Calculated properties

Compound	Theory	Remark	Result
Al2Hf2O7/Ge interface	r2SCAN with hybrid band edges	a learned potential made the glass; this method failed its lab check	conduction-edge offset (barrier for electrons) 3.078 eV; valence-edge offset (barrier for holes) 2.946 eV
orthorhombic Cu3Sn (001)/orthorhombic P (010) stack	r2SCAN+rVV10	this method failed a lab check: work of separation	interface separation energy 0.48 J/m²